HfTiSiGeO8 (Imm2) by r2SCAN (remark: doubtful: the cell and its end members may not have kept one structure) → energy of mixing from HfTiGe2O8 and HfTiSi2O8 in the Imm2 structure 2.592 meV/atom